Computed values

1. orthorhombic Ba₅In₂P₆ (space group Pbam): r2SCAN+rVV10 Pugh's ratio B/G 1.56, longitudinal elastic wave velocity (v_l) 4.21 km s⁻¹, speed of sound (transverse waves) 2.47 km s⁻¹, mean sound velocity v_m 2.74 km s⁻¹, Debye characteristic temperature 263 K, minimum lattice thermal conductivity κ_min 0.53 W/m·K
2. LiMgPdSn-type TiFeCoAl: DFT (r2SCAN) Pugh's ratio B/G 1.38, longitudinal elastic wave velocity (v_l) 7.85 km s⁻¹, speed of sound (transverse waves) 4.76 km s⁻¹, mean sound velocity v_m 5.26 km s⁻¹, Debye characteristic temperature 685 K, minimum lattice thermal conductivity κ_min 1.9 W/m·K
3. monoclinic AgZnInSe₃ (space group Cm): r2SCAN+rVV10 Pugh's ratio B/G 3.41, longitudinal elastic wave velocity (v_l) 3.78 km s⁻¹, speed of sound (transverse waves) 1.74 km s⁻¹, mean sound velocity v_m 1.96 km s⁻¹, Debye characteristic temperature 197 K, minimum lattice thermal conductivity κ_min 0.46 W/m·K
4. monoclinic Li₂Sn(OH)₆·2H₂O (space group P2₁/c): r2SCAN+rVV10 Pugh's ratio B/G 2.22, longitudinal elastic wave velocity (v_l) 5.34 km s⁻¹, speed of sound (transverse waves) 2.83 km s⁻¹, mean sound velocity v_m 3.16 km s⁻¹, Debye characteristic temperature 475 K, minimum lattice thermal conductivity κ_min 1.6 W/m·K
5. monoclinic PdAu₂Zn₆ (space group C2/m): DFT (r2SCAN) (remark: metallic, and in good metals electrons carry most of the heat) Pugh's ratio B/G 3.46, longitudinal elastic wave velocity (v_l) 3.98 km s⁻¹, speed of sound (transverse waves) 1.82 km s⁻¹, mean sound velocity v_m 2.05 km s⁻¹, Debye characteristic temperature 249 K, minimum lattice thermal conductivity κ_min 0.71 W/m·K
6. tetragonal Ca₃Ag₂Ga (space group P4/mmm): DFT (r2SCAN) (remark: metallic, and in good metals electrons carry most of the heat) Pugh's ratio B/G 1.97, longitudinal elastic wave velocity (v_l) 3.90 km s⁻¹, speed of sound (transverse waves) 2.15 km s⁻¹, mean sound velocity v_m 2.39 km s⁻¹, Debye characteristic temperature 244 K, minimum lattice thermal conductivity κ_min 0.54 W/m·K
7. cubic NiZnSn (space group F4̄3m): DFT (r2SCAN) (remark: metallic, and in good metals electrons carry most of the heat) Pugh's ratio B/G 2.70, longitudinal elastic wave velocity (v_l) 4.53 km s⁻¹, speed of sound (transverse waves) 2.25 km s⁻¹, mean sound velocity v_m 2.53 km s⁻¹, Debye characteristic temperature 293 K, minimum lattice thermal conductivity κ_min 0.76 W/m·K
8. cubic Ta₅Mn₂₄ (space group I4̄3m): DFT (r2SCAN) (remark: metallic, and in good metals electrons carry most of the heat) Pugh's ratio B/G 1.12, longitudinal elastic wave velocity (v_l) 4.50 km s⁻¹, speed of sound (transverse waves) 2.87 km s⁻¹, mean sound velocity v_m 3.15 km s⁻¹, Debye characteristic temperature 388 K, minimum lattice thermal conductivity κ_min 0.97 W/m·K
9. monoclinic La₃Pd₄Au₂ (space group C2/m): DFT (r2SCAN) (remark: metallic, and in good metals electrons carry most of the heat) Pugh's ratio B/G 6.08, longitudinal elastic wave velocity (v_l) 3.23 km s⁻¹, speed of sound (transverse waves) 1.19 km s⁻¹, mean sound velocity v_m 1.35 km s⁻¹, Debye characteristic temperature 141 K, minimum lattice thermal conductivity κ_min 0.39 W/m·K
10. tetragonal FeRh₂Ir (space group I4/mmm): DFT (r2SCAN) (remark: metallic, and in good metals electrons carry most of the heat) Pugh's ratio B/G 1.90, longitudinal elastic wave velocity (v_l) 5.72 km s⁻¹, speed of sound (transverse waves) 3.18 km s⁻¹, mean sound velocity v_m 3.54 km s⁻¹, Debye characteristic temperature 442 K, minimum lattice thermal conductivity κ_min 1.2 W/m·K
11. trigonal W₂Zn₉Ga₃ (space group P3̄m1): DFT (r2SCAN) (remark: metallic, and in good metals electrons carry most of the heat) Pugh's ratio B/G 1.97, longitudinal elastic wave velocity (v_l) 4.81 km s⁻¹, speed of sound (transverse waves) 2.65 km s⁻¹, mean sound velocity v_m 2.95 km s⁻¹, Debye characteristic temperature 350 K, minimum lattice thermal conductivity κ_min 0.89 W/m·K
12. orthorhombic Mg₃Au₄Al₄ (space group Immm): DFT (r2SCAN) (remark: metallic, and in good metals electrons carry most of the heat) Pugh's ratio B/G 3.77, longitudinal elastic wave velocity (v_l) 4.03 km s⁻¹, speed of sound (transverse waves) 1.78 km s⁻¹, mean sound velocity v_m 2.01 km s⁻¹, Debye characteristic temperature 227 K, minimum lattice thermal conductivity κ_min 0.61 W/m·K
13. orthorhombic Sr₂NiPdIn₄ (space group Amm2): DFT (r2SCAN) (remark: metallic, and in good metals electrons carry most of the heat) Pugh's ratio B/G 1.87, longitudinal elastic wave velocity (v_l) 3.59 km s⁻¹, speed of sound (transverse waves) 2.01 km s⁻¹, mean sound velocity v_m 2.24 km s⁻¹, Debye characteristic temperature 230 K, minimum lattice thermal conductivity κ_min 0.51 W/m·K
14. Ca5Ge2As6 (space group Pbam): DFT (r2SCAN) Pugh's ratio B/G 1.83, longitudinal elastic wave velocity (v_l) 4.55 km s⁻¹, speed of sound (transverse waves) 2.56 km s⁻¹, mean sound velocity v_m 2.85 km s⁻¹, Debye characteristic temperature 293 K, minimum lattice thermal conductivity κ_min 0.64 W/m·K
15. tetragonal Co₂MnSn (space group P4/mmm): DFT (r2SCAN) (remark: metallic, and in good metals electrons carry most of the heat) Pugh's ratio B/G 1.69, longitudinal elastic wave velocity (v_l) 5.45 km s⁻¹, speed of sound (transverse waves) 3.14 km s⁻¹, mean sound velocity v_m 3.48 km s⁻¹, Debye characteristic temperature 438 K, minimum lattice thermal conductivity κ_min 1.2 W/m·K
16. rhombohedral Y₃Cu₈Zn (space group R3m): DFT (r2SCAN) (remark: metallic, and in good metals electrons carry most of the heat) Pugh's ratio B/G 2.99, longitudinal elastic wave velocity (v_l) 4.41 km s⁻¹, speed of sound (transverse waves) 2.12 km s⁻¹, mean sound velocity v_m 2.39 km s⁻¹, Debye characteristic temperature 283 K, minimum lattice thermal conductivity κ_min 0.77 W/m·K
17. monoclinic Fe₂VS₃ (space group P2₁/m): r2SCAN+rVV10 Pugh's ratio B/G 1.57, longitudinal elastic wave velocity (v_l) 4.06 km s⁻¹, speed of sound (transverse waves) 2.38 km s⁻¹, mean sound velocity v_m 2.64 km s⁻¹, Debye characteristic temperature 302 K, minimum lattice thermal conductivity κ_min 0.72 W/m·K
18. cubic Y₄Ir₇Sn₆ (space group Im3̄m): DFT (r2SCAN) (remark: metallic, and in good metals electrons carry most of the heat) Pugh's ratio B/G 1.69, longitudinal elastic wave velocity (v_l) 4.73 km s⁻¹, speed of sound (transverse waves) 2.72 km s⁻¹, mean sound velocity v_m 3.02 km s⁻¹, Debye characteristic temperature 334 K, minimum lattice thermal conductivity κ_min 0.78 W/m·K
19. rhombohedral SrMgPd₄Sb₂ (space group R3̄m): DFT (r2SCAN) (remark: metallic, and in good metals electrons carry most of the heat) Pugh's ratio B/G 3.00, longitudinal elastic wave velocity (v_l) 3.75 km s⁻¹, speed of sound (transverse waves) 1.80 km s⁻¹, mean sound velocity v_m 2.03 km s⁻¹, Debye characteristic temperature 221 K, minimum lattice thermal conductivity κ_min 0.55 W/m·K
20. hexagonal ScMgAg (space group P6̄2m): DFT (r2SCAN) (remark: metallic, and in good metals electrons carry most of the heat) Pugh's ratio B/G 3.48, longitudinal elastic wave velocity (v_l) 4.49 km s⁻¹, speed of sound (transverse waves) 2.04 km s⁻¹, mean sound velocity v_m 2.30 km s⁻¹, Debye characteristic temperature 250 K, minimum lattice thermal conductivity κ_min 0.63 W/m·K
21. orthorhombic Pd₂Ge (space group Pnma): DFT (r2SCAN) (remark: metallic, and in good metals electrons carry most of the heat) Pugh's ratio B/G 4.50, longitudinal elastic wave velocity (v_l) 4.50 km s⁻¹, speed of sound (transverse waves) 1.86 km s⁻¹, mean sound velocity v_m 2.11 km s⁻¹, Debye characteristic temperature 254 K, minimum lattice thermal conductivity κ_min 0.75 W/m·K
22. orthorhombic CuH₃IO₆·H₂O (space group P2₁2₁2₁): r2SCAN+rVV10 Pugh's ratio B/G 1.77, longitudinal elastic wave velocity (v_l) 4.69 km s⁻¹, speed of sound (transverse waves) 2.66 km s⁻¹, mean sound velocity v_m 2.96 km s⁻¹, Debye characteristic temperature 422 K, minimum lattice thermal conductivity κ_min 1.3 W/m·K
23. tetragonal CrPt₉Al₂ (space group P4/mmm): DFT (r2SCAN) (remark: metallic, and in good metals electrons carry most of the heat) Pugh's ratio B/G 2.63, longitudinal elastic wave velocity (v_l) 4.58 km s⁻¹, speed of sound (transverse waves) 2.30 km s⁻¹, mean sound velocity v_m 2.58 km s⁻¹, Debye characteristic temperature 313 K, minimum lattice thermal conductivity κ_min 0.85 W/m·K
24. BiO(IO3) (space group Pca21): r2SCAN+rVV10 Pugh's ratio B/G 1.79, longitudinal elastic wave velocity (v_l) 3.96 km s⁻¹, speed of sound (transverse waves) 2.24 km s⁻¹, mean sound velocity v_m 2.49 km s⁻¹, Debye characteristic temperature 302 K, minimum lattice thermal conductivity κ_min 0.78 W/m·K
25. RbMnGaF6 (space group P312): r2SCAN+U Pugh's ratio B/G 2.59, longitudinal elastic wave velocity (v_l) 3.96 km s⁻¹, speed of sound (transverse waves) 2.00 km s⁻¹, mean sound velocity v_m 2.24 km s⁻¹, Debye characteristic temperature 260 K, minimum lattice thermal conductivity κ_min 0.67 W/m·K
26. tetragonal Sc₅Ru₄Al (space group P4/mmm): DFT (r2SCAN) (remark: metallic, and in good metals electrons carry most of the heat) Pugh's ratio B/G 2.26, longitudinal elastic wave velocity (v_l) 5.66 km s⁻¹, speed of sound (transverse waves) 2.98 km s⁻¹, mean sound velocity v_m 3.33 km s⁻¹, Debye characteristic temperature 386 K, minimum lattice thermal conductivity κ_min 0.98 W/m·K
27. orthorhombic Sr₃Si₅ (space group Cmcm): DFT (r2SCAN) (remark: metallic, and in good metals electrons carry most of the heat) Pugh's ratio B/G 1.42, longitudinal elastic wave velocity (v_l) 5.16 km s⁻¹, speed of sound (transverse waves) 3.11 km s⁻¹, mean sound velocity v_m 3.44 km s⁻¹, Debye characteristic temperature 353 K, minimum lattice thermal conductivity κ_min 0.75 W/m·K
28. hexagonal BaPdPtAu₃ (space group P6̄m2): DFT (r2SCAN) (remark: metallic, and in good metals electrons carry most of the heat) Pugh's ratio B/G 2.77, longitudinal elastic wave velocity (v_l) 3.50 km s⁻¹, speed of sound (transverse waves) 1.73 km s⁻¹, mean sound velocity v_m 1.94 km s⁻¹, Debye characteristic temperature 210 K, minimum lattice thermal conductivity κ_min 0.51 W/m·K
29. rhombohedral (CH₆N₃)(BF₄) (space group R3m): r2SCAN+rVV10 Pugh's ratio B/G 2.76, longitudinal elastic wave velocity (v_l) 4.14 km s⁻¹, speed of sound (transverse waves) 2.05 km s⁻¹, mean sound velocity v_m 2.30 km s⁻¹, Debye characteristic temperature 334 K, minimum lattice thermal conductivity κ_min 1.1 W/m·K
30. monoclinic Ge₂TeS (space group P2₁/m): DFT (r2SCAN) Pugh's ratio B/G 1.32, longitudinal elastic wave velocity (v_l) 2.96 km s⁻¹, speed of sound (transverse waves) 1.82 km s⁻¹, mean sound velocity v_m 2.00 km s⁻¹, Debye characteristic temperature 203 K, minimum lattice thermal conductivity κ_min 0.43 W/m·K
31. monoclinic BaMg₁₁Au (space group C2/m): DFT (r2SCAN) (remark: metallic, and in good metals electrons carry most of the heat) Pugh's ratio B/G 1.84, longitudinal elastic wave velocity (v_l) 4.58 km s⁻¹, speed of sound (transverse waves) 2.57 km s⁻¹, mean sound velocity v_m 2.86 km s⁻¹, Debye characteristic temperature 295 K, minimum lattice thermal conductivity κ_min 0.65 W/m·K
32. monoclinic Sc₂IrGe (space group P2₁/m): DFT (r2SCAN) (remark: metallic, and in good metals electrons carry most of the heat) Pugh's ratio B/G 2.63, longitudinal elastic wave velocity (v_l) 4.61 km s⁻¹, speed of sound (transverse waves) 2.31 km s⁻¹, mean sound velocity v_m 2.59 km s⁻¹, Debye characteristic temperature 293 K, minimum lattice thermal conductivity κ_min 0.74 W/m·K